{"compound": "Mo₂N(001) slab (β phase, Mo/N termination) with MoO(H₂O)(NH₂) adsorbed", "method": "rev-vdW-DF2", "longest O-H bond length within the adsorbate [Å]": 0.99}